Calculated properties

Task: estimate the PBEsol+U result for a (100) slab of NpOSe [P4/nmm] (film 3.8 angstroms in thickness) (remark: doubtful: the result may have an error that comes from the set-up or the analysis).
Answer: largest spin moment on one atom 2.674 μB

Task: estimate the GGA-PBEsol result for the (001) surface of Fe3Pt2Pd [P2/m] (6.5 Å film).
Answer: computed band gap 0.00 eV

Q: What does HSEsol give for a vanadium-on-Ta substitution in TaWSSe3 [P-6m2] (1-in-6 replacement)?
A: The net spin moment of the cell is 4.794 μB and the largest spin moment on one atom is 1.764 μB.

Task: estimate the r2SCAN+D3(BJ) result for a (100) slab of Sr2TiO3F2 [P4/nmm] (film 7.5 angstroms in thickness).
Answer: surface energy 0.83 J/m²

Q: What does HSE give for the Ti-Mo-Al-Ni compound Ti2MoAl8Ni [P3m1]?
A: The density of states within about 0.4 eV of the Fermi level is 0.382 states/eV per atom.

Q: What does HSE give for the (10-10) surface of PtNi2Al3 [P-3m1] (10.8 Å film)?
A: The work function is 4.57 eV.

Task: estimate the r²SCAN result for a (100) slab of Sr5Se4Te [I4/m] (film 14.9 angstroms in thickness).
Answer: ionization energy 4.58 eV

Task: estimate the BEEF-vdW result for a (110) slab of Ta2WMo3N4 (tantalum tungsten molybdenum nitride) [P4mm] (film 4.2 angstroms in thickness).
Answer: work function 3.85 eV

Q: What does GGA-PBEsol give for the Sr-Pd-Cu compound Sr3PdCu [P21/m]?
A: The volume is 31.7 Å³ per atom.

Q: What does r2SCAN+D3(BJ) give for a (101) slab of tetragonal CaCl2 (film 6.9 angstroms in thickness)?
A: The surface energy is 0.41 J/m².

Q: What does r2SCAN+SOC give for neutral Al on the Ga site (next to 3 P and 1 Sb) in Ga4Al2P3Sb3 [Pm] (supercell size: 24 atoms)?
A: The computed gap between filled and empty levels is 0.060 eV.

Q: What does HISS give for a (100) slab of Eu-Ga compound EuGa4 [I4/mmm] (film 4.3 angstroms in thickness)?
A: The work function is 4.22 eV.